ScN in P63mc, on the lattice of GaN; PBE; calculated band gap 2.81 eV [measured: unstrained ScN (Fm-3m): band gap 0.9 eV]
TaBiPb₂S₆ in No. 12; PBE; lattice constant a 12.06 Å; lattice constant b 7.108 Å; lattice constant c 7.218 Å; density 6.489 g/cm³; mean distance to the nearest neighbour 2.577 Å; β of the conventional cell 124.5 °
InGa2NAs2 in P3m1; LDA; calculated band gap 0.00 eV
Lu2FeCoC2 in Pmmm, +2.4% biaxial strain in the (100) plane; PBEsol; volume 14.4 Å³ per atom
Hf₂SrPbO₆ in No. 121; PBE; volume 14.1 Å³ per atom
YSc2N3 in P-3m1, +0.8% uniaxial strain along [1-100]; PBE (remark: without LO-TO splitting); highest zone-center phonon frequency 598 cm⁻¹
Ge2V2Te5 in P-3m1; RPBE (remark: doubtful: it includes the strain energy of another functional's geometry); formation energy -0.08 eV per atom
Ti3Co3Ge2Si in P-6; PBEsol; formation energy -0.73 eV per atom